Computed values

r2SCAN meta-GGA predicts that a neutral V$_{Ru}$ center in tetragonal Ir$_3$RuSc$_4$ (I4/mmm) (32 atoms/cell) has a mean outward relaxation of the nearest neighbours around the defect of 0.003 Å and a largest displacement magnitude among host-lattice atoms of 0.029 Å.

r2SCAN+rVV10 predicts that a neutral V$_{I}$ center (site 1 of 6) in monoclinic AlI$_4$In (P2$_1$/m) (24 atoms/cell) has a mean outward relaxation of the nearest neighbours around the defect of -0.251 Å and a largest displacement magnitude among host-lattice atoms of 0.965 Å.

r2SCAN meta-GGA predicts that a neutral Pt vacancy (site 2 of 3) in La2Pt4ZnGa3 (P-4m2) (30-atom cell) has a mean outward relaxation of the nearest neighbours around the defect of -0.221 Å and a largest displacement magnitude among host-lattice atoms of 0.255 Å.

r2SCAN meta-GGA predicts that a neutral V$_{Mo}$ center (site 2 of 3) in orthorhombic C$_8$CrMo$_3$W$_4$ (Amm2) (32 atoms/cell) has a mean outward relaxation of the nearest neighbours around the defect of 0.099 Å and a largest displacement magnitude among host-lattice atoms of 0.115 Å.

r2SCAN meta-GGA predicts that a neutral P$_{Al}$ center (next to 1 As and 3 P) in monoclinic Al$_3$As$_2$Ga$_3$P$_4$ (Cm) (36 atoms/cell) has a mean outward relaxation of the nearest neighbours around the defect of 0.053 Å and a largest displacement magnitude among host-lattice atoms of 0.101 Å.

r2SCAN meta-GGA predicts that a neutral Sb vacancy (next to 4 Al) in GaAl4As2Sb3 (P1) (40-atom cell) has a mean outward relaxation of the nearest neighbours around the defect of -0.254 Å and a largest displacement magnitude among host-lattice atoms of 0.672 Å.

r2SCAN meta-GGA gives a neutral V$_{Pt}$ center (site 1 of 4) in tetragonal GaHf$_2$Pt$_9$ (P4/mmm) (24 atoms/cell) a mean outward relaxation of the nearest neighbours around the defect of -0.035 Å and a largest displacement magnitude among host-lattice atoms of 0.066 Å.

r2SCAN meta-GGA gives a neutral Au$_{Zr}$ center (14-fold site) in orthorhombic AuCZr$_3$ (Cmcm) (30 atoms/cell) (remark: doubtful: a label or description may not fit the structure that was computed) a mean outward relaxation of the nearest neighbours around the defect of 0.011 Å.

r2SCAN+D3(BJ) predicts that a neutral V$_{S}$ center (site 5 of 8) in monoclinic Mo$_2$S$_8$TaW (Pm) (24 atoms/cell) has a mean outward relaxation of the nearest neighbours around the defect of -0.014 Å and a largest displacement magnitude among host-lattice atoms of 0.034 Å.

HSE06 hybrid DFT gives a neutral Sn vacancy in SnGeSi2Se8 (C2) (48-atom cell) a mean outward relaxation of the nearest neighbours around the defect of -0.365 Å and a largest displacement magnitude among host-lattice atoms of 1.020 Å.

r2SCAN meta-GGA gives a neutral V$_{Mg}$ center in cubic MgNi$_4$Sc (F$\bar{4}$3m) (24 atoms/cell) a mean outward relaxation of the nearest neighbours around the defect of -0.022 Å and a largest displacement magnitude among host-lattice atoms of 0.246 Å.

r2SCAN meta-GGA gives a neutral Ti$_{Nb}$ center in rhombohedral C$_5$HfNbTi$_3$ (R3m) (40 atoms/cell) a mean outward relaxation of the nearest neighbours around the defect of -0.020 Å and a largest displacement magnitude among host-lattice atoms of 0.024 Å.